Simulation summary

formula & space group & case & theory & remark & average distance from each atom to its closest neighbor [Å] & film thickness t from the outermost nuclear positions [Å] & minimum interatomic distance [Å] \\
\hline
NiCu (110) & Pm3̄m, no. 221 & 4.0-Å-thick slab & GGA-PBE & - & 2.449 & 2.465 & 2.449 \\
MnNiTe₂ (101̄0) & P3̄m1, no. 164 & 13.9-Å-thick slab & GGA-PBEsol & - & 2.611 & 12.64 & 2.548 \\
ordered Ge₀.₅Si₀.₅O₂ (001) & P2₁, no. 4 & 7.1-Å-thick slab & GGA-PBE & - & 1.634 & 6.772 & 1.625 \\
B1 PbTe (001) & - & 12.9-Å-thick slab & GGA-PBEsol & - & 3.053 & 9.735 & 3.034 \\
AuGa (001) & Pnma, no. 62 & 9.4-Å-thick slab & r²SCAN & - & 2.623 & 8.555 & 2.590 \\
Ti₃CN₂ (001) & I4/mmm, no. 139 & 12.7-Å-thick slab & GGA-PBEsol & - & 2.079 & 10.71 & 2.008 \\
PtSeTe (112̄0) & P3m1, no. 156 & 7.8-Å-thick slab & GGA-PBEsol & - & 2.509 & 5.959 & 2.418 \\
β-CsCrCl₃ (100) & - & 6.2-Å-thick slab & r²SCAN & not the ground state & 2.621 & 4.014 & 2.374 \\